DFT results

Crystal & Symmetry & Case & Functional & Remark & Result \\
\hline
Au1 Pd2 Zr2 & Cmcm & - & r2SCAN & - & rigidity modulus 50 GPa; Young's modulus 134 GPa \\
Ca2Zn15Ga2 & R-3m & - & r2SCAN & - & bulk modulus 79 GPa \\
Li1 O3 Sc2 & C2/m & - & r2SCAN & - & magnetic moment 0.00 Bohr magnetons per atom \\
Zn2HfO4 & C2/m & - & derived from r2SCAN, and from the RPA on the lowest face (on RPBE's orbitals, with r2SCAN's relaxation) & - & K$_{Ic}$ (Griffith, RPA) 0.38 MPa √m \\
Cu6 Pt1 & R$\bar{3}$m & (21$\bar{3}$7) facet & r2SCAN & - & work function 4.80 eV \\
Bi2 Ca1 Mg2 & P$\bar{3}$m1 & - & r2SCAN & - & ΔE$_{f}$ -0.70 eV/atom \\
Cl4 K1 Sb1 & P2/c & - & vdW-DF3-opt2 & - & magnetic moment 0.00 Bohr magnetons per atom \\
Ag8 Bi7 F32 Ti1 & I4/mmm & - & r2SCAN0 & the magnetic order is undecided & magnetic moment 0.02 Bohr magnetons per atom \\
Sr2LaAu3 & Cmmm & - & r2SCAN & - & calculated E$_{gap}$ 0.00 eV \\
Mn1 Ta8 & I4/mmm & (1 0 0) facet & r2SCAN & - & work function 3.83 eV \\
Ag2 Ba1 Sb2 & P4/nmm & - & r2SCAN+rVV10 & - & elongation of the Wulff shape 1.09; flatness of the crystal's equilibrium form 1; Wulff area ratio A$_{hkl}$/A$_{total}$ for the dominant form 44 %; mean specific surface energy of the Wulff polyhedron 0.716 J/m2; E$_{form}$ (5 nm NP) -0.425 eV/atom; sphericity of the Wulff shape 0.95 \\
Co3 Ti2 Zr1 & P$\bar{3}$m1 & - & r2SCAN & - & magnetic moment 0.46 Bohr magnetons per atom \\
Te4 Ti3 & C2/m & - & r2SCAN & - & magnetic moment 0.13 Bohr magnetons per atom \\
Mn1 Ni1 P1 & P$\bar{6}$2m & - & r2SCAN+rVV10 & - & max. atomic moment 3.20 μ_B; saturation magnetisation μ_0M_s 0.00 T; abs((N_↑ − N_↓)/(N_↑ + N_↓)) at E$_{F}$ 0.00 %; energetic preference for ferromagnetism over the lowest-lying alternative ordering -60 meV per magnetic atom \\
L12 NiPt$_{3}$ & - & - & r2SCAN & - & D$_{calc}$ 18.73 g/cc; signed distance to the hull of all other phases (positive above) 13 meV/atom; cohesive energy 5.51 eV/atom; total DOS at the Fermi energy 1.30 per eV per atom \\
LaNbN2 & R-3m & - & r2SCAN & - & volume 13.5 Å3/atom \\
C1 Hf3 N2 & Immm & - & r2SCAN & - & bulk modulus 269 GPa \\
Li1 O4 Ti1 V1 & Imma & - & r2SCAN+U+rVV10 & - & magnetic moment 0.00 Bohr magnetons per atom \\
Er2 Fe1 Os3 & P6$_{3}$/mmc & - & r2SCAN & 4f moments left out & magnetic moment 0.37 Bohr magnetons per atom \\
Ti3Nb13 & Amm2 & (100) surface & r2SCAN & - & surface energy σ 2.23 J/m2 \\
Ti2SiN & P63/mmc & (10-10) surface, slab: large & RPBE & - & adsorption energy of atomic fluorine at the GGA-RPBE level -1.661 eV \\
anti-Ruddlesden-Popper Sr4Sb2O & I4/mmm & - & HSE06 & - & calculated direct gap E$_{g}$^dir 1.71 eV \\
MnGaAl & P4/nmm & (001) surface & r2SCAN & on (001), C next to Al, H to Ga & r2SCAN dissociative adsorption energy of CH$_{4}$ (adjacent fragments) -0.07 eV \\
Cu2 Hf3 Os1 & P$\bar{3}$m1 & - & PBEsol & - & magnetic moment 0.00 Bohr magnetons per atom \\
ordered Zr$_{0.25}$Ti$_{0.75}$N & R$\bar{3}$m & - & r2SCAN & - & volume 10.1 Å3/atom \\
Au16 Sb1 Y15 & Fm$\bar{3}$m & (3 3 1) facet & r2SCAN & - & surface energy σ 1.07 J/m2 \\
In1 Rb1 & R$\bar{3}$m & - & r2SCAN & the magnetic order is undecided & magnetic moment 0.04 Bohr magnetons per atom \\
Mg2HgCdS4 & I-42m & - & r2SCAN & - & D$_{calc}$ 4.23 g/cc; signed distance to the hull of all other phases (positive above) 26 meV/atom; cohesive energy 3.16 eV/atom \\
ZrPtAl & P-62m & - & r2SCAN & - & volume 17.7 Å3/atom \\
tetragonal thallium indium ditelluride & I4/mcm & $\mathrm{Va_{Te}}$ & r2SCAN+rVV10, against HSE06's band edges & - & defect donor level below the conduction band edge 0.75 eV; acceptor ionisation energy (E$_{A}$ − E$_{V}$) 0.72 eV; trap depth of the deepest defect level, relative to the nearest band edge 0.22 eV \\
Al1 C2 Nb3 & P6$_{3}$/mmc & element: Al & r2SCAN, harmonic & - & single-axis r.m.s. atomic displacement √⟨u²⟩ of Al at T = 298 K (r2SCAN meta-GGA) 0.082 Å \\
Th5GeS4 & Immm & - & r2SCAN & - & rigidity modulus 43 GPa; Young's modulus 115 GPa \\